{"formula": "TiVO₃", "sg": "R3̄", "xc": "r2SCAN+U", "volume [Å³/atom]": 10.5}
{"formula": "Ca₃O₂(SO₄)", "sg": "Cmc2₁", "xc": "r2SCAN", "spontaneous polarisation [μC/cm²]": 5.3, "switching barrier upper bound [meV/atom]": 13.9, "polar well depth upper bound [meV/atom]": 13.9, "ideal switching field upper bound [MV/cm]": 49.5, "non-polar reference's energy above the crystal [meV/atom]": 13.9}
{"formula": "BaSi(BO₃)₂", "sg": "R3̄", "xc": "r2SCAN", "remark": "without LO-TO splitting", "highest zone-center phonon [cm-1]": 1262}
{"formula": "SrCaFe2As2F2", "sg": "P4mm", "xc": "r2SCAN", "isochoric specific heat at 298 K [J/(g K)]": 0.431}